First-principles data

orthorhombic dinickel silicide (Pnma), O atoms dispersed at random in the lattice interstices, 3.1 defects per 100 lattice sites by DFT (PBEsol) => shortest distance from O to the nearest O 3.56 Å, shortest distance from O to the nearest Si 1.73 Å, shortest distance from O to the nearest Ni 2.01 Å, shortest distance from Si to the nearest Si 2.84 Å, shortest distance from Si to the nearest Ni 2.14 Å, shortest distance from Ni to the nearest Ni 2.38 Å
orthorhombic titanium disilicide (Fddd), O atoms dispersed at random in the lattice interstices, 6.2 defects per 100 lattice sites by DFT (PBEsol) (remark: the interstitials may not be on their most stable site) => shortest distance from O to the nearest O 2.53 Å, shortest distance from O to the nearest Ti 1.96 Å, shortest distance from O to the nearest Si 1.69 Å, shortest distance from Ti to the nearest Ti 3.06 Å, shortest distance from Ti to the nearest Si 2.42 Å, shortest distance from Si to the nearest Si 2.30 Å